Simulation summary

At the DFT-r2SCAN level, MnPb [P213] shows a cell volume per atom of 22.3 A^3/atom.
According to DFT (LDA), LiClF2 [P63/mmc] has a cell volume per atom of 12.4 A^3/atom.
At the DFT-HSE06 level, CdHgS2 [I-42d] (+1% biaxial strain in the (100) plane) shows a cell volume per atom of 25.9 A^3/atom.
According to EAM (force field), TiCuAl2 [P4/mmm] (remark: doubtful: it relaxed to a cell whose proportions differ from the given one's by over 8%) has a cell volume per atom of 15.8 A^3/atom.